Calculated properties

CaTi$_{2}$SnO$_{6}$ in Amm2, No. 38 | r²SCANh | static dielectric constant: 18
ScGaO3 in C2/m | hybrid DFT (HSE06) | static dielectric constant: 12
BaZn(BO3)F in P-6 | DFT (r2SCAN) | static dielectric constant: 10
zinc blende GeSi | DFT (r2SCAN) | static dielectric constant: 13
Mg$_{2}$Zr$_{3}$O$_{8}$ in P6$_{3}$mc, No. 186 | r²SCANh | static dielectric constant: 16
CsHg$_{2}$Br$_{5}$ in P2$_{1}$/m, No. 11 | r²SCAN+rVV10 | static dielectric constant: 15
chalcopyrite LiInSe$_{2}$ in I-42d, No. 122 | r²SCAN+rVV10 | static dielectric constant: 8; vs measured: LiInSe2 (orthorhombic, Pna21): static permittivity 8.5
K2NiF4-type Ca$_{2}$GeO$_{4}$ in I4/mmm, No. 139 | r²SCAN0 | static dielectric constant: 18
Cu2CdSiSe2S2 in C2 | DFT (r2SCAN) | static dielectric constant: 10
LBO (LiB3O5) in Pna21 | r²SCANh | static dielectric constant: 6; vs measured: static permittivity 10 (single crystal, along x, 298 K, at 1 kHz, approximate, loss 0.1)
Ba$_{3}$Hf$_{2}$O$_{7}$ in I4/mmm, No. 139 | r²SCAN0 | static dielectric constant: 26
monoclinic HfO$_{2}$ in P2$_{1}$/c, No. 14 | r²SCANh | static dielectric constant: 17; vs measured: static permittivity 18 (monoclinic, 298 K, approximate)
ZnAlON in Pmc2$_{1}$, No. 26 | r²SCANh | static dielectric constant: 9
Ba$_{2}$LaTaO$_{6}$ in C2/m, No. 12 | r²SCAN0 | static dielectric constant: 35; vs measured: Ba(La0.5Ta0.5)O3 (alloy): static permittivity 27.1 (ceramic, at 8.7 GHz)
Zn$_{2}$GeS$_{4}$ in I-42m, No. 121 | HSEsol | static dielectric constant: 8
Bi$_{2}$O$_{3}$ in P-42$_{1}$c, No. 114 | r²SCANh | static dielectric constant: 37; vs measured: Bi2O3 (P21/c): static permittivity 18.2 (298 K, at 2 MHz)